Simulation summary

crystal, symmetry, method, volume [Å³/atom]
Na3NiH5, Cmcm, r2SCAN meta-GGA, 11.5
LiAgCrO4, I-4, DFT (PBE), 15.2
NaMg2Cd2P3, R-3m, DFT (PBEsol), 21.7
SrTh2I6, C2/m, r2SCAN+rVV10, 39.6
Rb2CaPbBr6, P4/m, r2SCAN+rVV10, 36.4
Mn2GeSiTe6, R3, r2SCAN meta-GGA, 29.7
2H-MoSe2, P63/mmc, r2SCAN+D4, 21.3
LaPaN3, C2/m, r2SCAN meta-GGA, 15.5
LaAgAu, P-62m, r2SCAN meta-GGA, 24.1
Ba2BiF, Cmcm, r2SCAN+rVV10, 34.7
BaAlO(BO3), P3, r2SCAN meta-GGA, 14.1
KTl3F6, Fm-3m, HSE06 hybrid DFT, 20.4